Simulation summary

PET-OMat-S (machine-learned potential) gives Y7Ni2Te2 (space group Imm2, no. 44) a G_VRH of 30.05 GPa, a polycrystalline Young's modulus (Hill) of 76.99 GPa, a Poisson's ratio (Hill) of 0.281, an isotropic aggregate VP of 4.169 km/s, a polycrystalline transverse sound velocity of 2.301 km/s and a Debye temperature from elastic constants of 256.2 K.